## ScGa₂AlN₄ in Pm, monoclinic
PET-OMAD-S+D3(BJ) (machine-learned potential) results
atomic volume: 11.6 Å^3/atom

## FeIrSe3 in Cmc21
SevenNet-l3i5 (machine-learned potential) results
atomic volume: 17.4 Å^3/atom